First-principles data

| Crystal | System | Functional | Remark | S(products) − S(reactants) at 298 K and 1 bar [J/(mol K)] | Zero-point vibrational energy contribution to the heat of reaction [kJ mol⁻¹] |
|---|---|---|---|---|---|
| the gas-phase ligand exchange AlCl3 + Si2H6 → AlHCl2 + SiH3SiH2Cl | - | ωB97X-D3(BJ) | - | 22.9 | -1.0 |
| silyl-transfer reaction TaI₅ + Si₂H₆ → Ta(SiH₃)I₄ + SiH₃I in the gas phase | - | ωB97X-D3(BJ) | - | 16.1 | 2.9 |
| gas-phase abstraction from WF₆ by atomic hydrogen to form WF₅ and HF | - | ωB97X-D3(BJ) | - | 81.3 | 14.0 |
| the gas-phase reaction Zr(N(CH3)2)4 + cyclo[NHSiH2NHSiH2] → Zr(NHSiH2NHSiH2N(CH3)2)(N(CH3)2)3 | second reactant: a molecular model of a silazane ring of two Si; surface modeled: silicon nitride | ωB97X-D3(BJ) | the new group bends back onto the metal, which a surface may not allow; a structure keeps a stray imaginary mode | -206.3 | 13.3 |
| exchange reaction SiHCl₃(g) + SiH₃N(CH₃)₂(g) → SiHCl₂N(CH₃)₂(g) + SiH₃Cl(g) | - | ωB97X-D3(BJ) | - | -0.7 | 0.8 |
| the gas-phase addition WO2Cl2 + SiH2Cl2 → WO(SiH2ClO)Cl3 | - | ωB97X-D3(BJ) | - | -168.9 | 4.8 |
| Ni(dmap)2 + H → Ni(CH₃N(CH₃)CH₂CH(CH₂)O)(dmap) + H₂ abstraction channel in the gas phase | dmap: 1-dimethylamino-2-propoxide | ωB97X-D3(BJ) | - | 34.7 | -13.4 |
| gas-phase protolysis Ru(C2H5)Cp(CO)2 + HCl → Ru(C2H5)Cl(CO)2 + CpH | - | ωB97X-D3(BJ) | - | 43.4 | 5.3 |
| gas-phase reaction RuO4 + Si(CH3)(OSiH3)3 → RuO3(OSi(OSiH3)3)(CH3) | second reactant: a molecular model of a methyl; surface modeled: a low-k organosilicate | ωB97X-D3(BJ) | a species has a lower, rearranged form | -168.0 | 6.9 |
| exchange reaction WOCl₄(g) + SiH(CH₃)₃(g) → WH(O)Cl₃(g) + SiCl(CH₃)₃(g) | - | ωB97X-D3(BJ) | - | 17.2 | 0.7 |
| gas-phase reaction SiCl3(CH2CH2CH3) + Si(O)(OSiH3)3 → SiCl3(CH2CH2CH2) + Si(OH)(OSiH3)3 | second reactant: a molecular model of a non-bridging oxygen, which is an Si-O radical; surface modeled: silica | ωB97X-D3(BJ) | - | 10.0 | -9.3 |
| gas-phase oxidative addition RhCp(CO) + SiH2Cl2 → Rh(SiH2Cl)CpCl(CO) | - | ωB97X-D3(BJ) | - | -179.5 | 8.5 |